First-principles data

PET-OMat-S (machine-learned potential) gives the neutral Ge vacancy in Ni$_{3}$Pd$_{2}$GeSi$_{3}$ (Amm2) (relative to the pure elements, supercell of 36 atoms) a formation energy of -0.40 eV. BEEF-vdW predicts that Sn$_{6}$InNi$_{4}$ (I$\bar{4}$2m) (remark: doubtful: it includes the strain energy of another functional's geometry) has a formation energy of -0.07 eV/atom. HSE06 predicts that an As substitutional on Co in AlCo$_{2}$Ta (Fm$\bar{3}$m) (1 of 16 replaced) has a density of states within about 0.4 eV of the Fermi level of 0.157 states/eV per atom, a spin polarisation near the Fermi level of 71.87 %, a net spin moment of the cell of 18.06 μB and a largest spin moment on one atom of 1.554 μB. r2SCAN predicts that neutral O in an interstitial position in Ni$_{3}$RhLa$_{2}$Si$_{4}$ (P$\bar{4}$m2) (supercell size: 30 atoms) has a largest shift of a host atom of 0.558 Å. r2SCAN gives W2SO5 (P4mm) a volume of 18.0 Å³/atom. PBEsol gives the (100) surface of Nb3Al8 (C2/m) (4.6 Å film) a density of states within about 0.2 eV of the Fermi level of 0.495 states/eV per atom. HSE06 gives Zn$_{2}$BeSSe$_{2}$(100) surface (Imm2) (film thickness 7.6 Å) an ionization energy of 6.40 eV. r2SCAN predicts that a Mg substitutional on Sc in Cu$_{5}$Sc (F$\bar{4}$3m) (Mg doping level: 12.5%) has a density of states within about 0.4 eV of the Fermi level of 0.507 states/eV per atom. r2SCAN predicts that Sn$_{7}$Ti$_{10}$(10$\bar{1}$0) surface (P$\bar{3}$1m) (film thickness 14.1 Å) has a density of states within about 0.2 eV of the Fermi level of 1.001 states/eV per atom. HSE06 gives the (010) surface of Hf3Ti2C2N3 (Imm2) (6.7 Å film) a density of states within about 0.2 eV of the Fermi level of 0.219 states/eV per atom. r2SCAN predicts that MnMoV$_{2}$ (Pmma) has a lattice constant a of 4.193 Å, a lattice constant b of 2.959 Å, a lattice constant c of 8.393 Å, a density of 8.061 g/cm³, a mean distance to the nearest neighbour of 2.495 Å and a mean distance from Mn to its 14 nearest neighbours of 2.703 Å. r2SCAN+rVV10 predicts that NiCu2Si (I-4m2) has a theoretical band gap of 0.00 eV. PBEsol gives the neutral Zn vacancy (next to 4 Ag, 2 La and 6 Zn) in Zn$_{7}$Ag$_{5}$La (C2) (relative to the pure elements, supercell of 26 atoms) a formation energy of 0.72 eV. r2SCAN+SOC predicts that the neutral C vacancy (site 2 of 5) in WTaTi$_{3}$C$_{5}$ (R3m) (supercell size: 40 atoms) has a density of states within about 0.4 eV of the Fermi level of 0.285 states/eV per atom. PBEsol gives the (11-20) surface of HfTa2MoC3 (R3m) (4.7 Å film) a work function of 3.90 eV. PBEsol gives InAgSr(10$\bar{1}$0) surface (P$\bar{6}$2m) (film thickness 6.7 Å) a work function of 2.63 eV.